With r²SCAN+rVV10, we obtain for tricalcium disilicate (Ca$_3$Si$_2$O$_7$) (P2$_1$/c) a shear modulus G of 50 GPa and a Young's modulus of 127 GPa.
Calculations on Lu$_2$Pt (Pnma) with DFT (r2SCAN) yield a shear modulus G of 29 GPa and a Young's modulus of 78 GPa.
Calculations on SrLaTa2O3N3 (P1) with r²SCAN+rVV10 yield a shear modulus G of 97 GPa and a Young's modulus of 246 GPa.
Calculations on La$_3$ScO$_6$ (Ia-3) (spin polarisation off) with DFT (r2SCAN) yield a shear modulus G of 46.3 GPa and a Young's modulus of 124 GPa.